Simulation summary

rev-vdW-DF2 predicts that BH2 adsorbed on Ir(111) already carrying 21.3 B adatoms per square nanometre (1.03 nm² cell) (remark: the search may have missed a lower arrangement of the layer) has a shortest bond from adsorbate B to surface B of 1.73 Å and a B-H bond length within the adsorbate of 1.21 Å.
rev-vdW-DF2 predicts that BCl3 adsorbed on Mo(321) already carrying 23.4 B adatoms per square nanometre (1.11 nm² cell) (remark: the surface itself rearranges; the layer rearranges into a lower form than its reference; an adsorbed state may be short-lived; the layer has a lower arrangement that the search missed) has a shortest bond from adsorbate B to surface B of 1.81 Å, a shortest bond from adsorbate B to surface Mo of 2.42 Å, a shortest bond from adsorbate Cl to surface Mo of 2.51 Å and a longest Cl-B bond length within the adsorbate of 1.97 Å.